When L10 PtFe in P4/mmm is calculated with DFT-PBE (remark: not the ground state), the theoretical band gap is 0.00 eV. When ZnNiMg in Imma (under an applied pressure of 12 GPa) is calculated with DFT-PBE, the theoretical band gap is 0.00 eV. We ran SCAN on ScCs3Cl6 in Fm-3m and found that its theoretical band gap is 4.70 eV. When Pt4Ni2Ge3 in Amm2 (+1% uniaxial strain along [001]) is calculated with optB88-vdW, the theoretical band gap is 0.00 eV.